At the r2SCAN-L level, Re substituting for Pb in galena (PbS) [Fm-3m] (1 in 16) shows a maximum local spin moment of 2.398 μ_B. At the MS0 level, a neutral Br vacancy (site 1 of 2) in KScIn2Br6 [R3] (30-atom cell) shows a maximum local spin moment of 0.173 μ_B. According to WC, W_Ti in orthorhombic YTiO3 (1 in every 8 substituted) (remark: doubtful: differences from other cells or methods may come from unequal k-meshes, smearings or other settings) has a maximum local spin moment of 1.128 μ_B. At the DFT-PBEsol level, strontium lanthanum cobalt hydride (SrLaCoH6) [F-43m] (remark: doubtful) shows a maximum local spin moment of 0.432 μ_B. At the DFT-r2SCAN level, F_Cl in potassium manganese chloride (K2MnCl6) [Fm-3m] (1 in every 24 substituted) (remark: doubtful: two programs disagree under PBEsol) shows a maximum local spin moment of 3.061 μ_B. According to DFT-r2SCAN, NiV2O6 [Amm2] has a maximum local spin moment of 1.644 μ_B. At the PBEsol+D3 level, BGe11N16 [P1] (remark: doubtful) shows a maximum local spin moment of 0.130 μ_B. According to DFT-r2SCAN, F_i× in Ba4P2S [I41/amd] (28 atoms/cell) (remark: doubtful: differences from other cells or methods may come from unequal k-meshes, smearings or other settings) has a maximum local spin moment of 0.170 μ_B. At the DFT-HSE06 level, the (11-20) face of cesium manganese bismuth chloride (CsMnBiCl6) [P312] (d_slab = 13.7 Å) shows a maximum local spin moment of 4.600 μ_B. At the HSE03 level, the (001) face of sodium molybdenum fluoride (NaMoF6) [Fm-3m] (d_slab = 8.4 Å) shows a maximum local spin moment of 0.592 μ_B. According to r2SCAN+rVV10, the (100) face of Y2MnAsO8 [I-4m2] (d_slab = 10.6 Å) has a maximum local spin moment of 1.512 μ_B. According to HSE12s, the (10-10) face of CoPt2Ni3 intermetallic [P-3m1] (d_slab = 6.8 Å) (remark: doubtful: the run may have ended in a false, metastable or unconverged electronic or spin state) has a maximum local spin moment of 2.602 μ_B.